Computed values

| Formula | Case | Theory | Remark | Change in the vacuum level difference across the slab relative to the undoped slab (positively polarised face minus negatively polarised face) [eV] |
|---|---|---|---|---|
| free-standing (001) slab of polar orthorhombic (Pca21) HfO2 with 6 cation layers | polar axis [001], 1×2 slab with 2 OH⁻ added to the positively poled face and 2 H⁺ to the negatively poled face, 1 Hf replaced by Be and 1 O removed per 52 Å² cell, Be in the outermost cation layer of the negatively poled face | PBEsol on r²SCAN+rVV10 geometries | not checked against measurements; includes a lasting rearrangement of the host; sensitive to the arrangement of H | -0.33 |
| free-standing (001) slab of polar orthorhombic (Pca21) HfO2 with 6 cation layers | polar axis c, 1×2 cell, with 2 × (OH⁻ added on the positive face and H⁺ added on the negative face), doped with 1 Nb for Hf and 1 N for O per 52 Å² cell, dopants in the outermost cation layer at the polarization's negative face | r²SCAN on r²SCAN+rVV10 geometries | not checked against measurements; sensitive to the arrangement of H | -1.30 |